Compound & Symmetry & Functional & Remark & Energy of mixing from MgGa2Se2Te2 and MgGa2S2Te2 in the P1 structure [meV/atom] \\
\hline
Ga$_2$MgSeSTe$_2$ & P1 & DFT-LDA & doubtful: it includes the strain energy of another functional's geometry & 0.814 \\